Calculated properties

Within HSE06, Nb8CuNi3Pt12 in #166 (remark: doubtful: it includes the strain energy of another functional's geometry) is found to have a formation energy from the elements of -0.4 eV/atom.

Au5NiSb in #123 (in the Au5NiAs lattice) was studied in LDA, where its electronic density of states near the Fermi level (within about 0.2 eV) equals 0.464 states/eV per atom.

Within MS-B86bl, In2PbFeCl6 in #148 (under uniaxial strain of -2.4% in the [11-20] direction, other dimensions fixed) is found to have an electronic density of states near the Fermi level (within about 0.2 eV) of 0.511 states/eV per atom, a spin polarisation in the vicinity of the Fermi level of -100 % and a max. atomic spin moment ms of 3.522 μB.

Within PBEsol+DMFT, Pd2CoNiSb8 in #2 is found to have a maximum dynamically screened moment of a d shell in the paramagnetic state of 0.082 μB, a largest instantaneous d-shell moment m_inst of 1.343 μB and an effective mass enhancement of 1.078.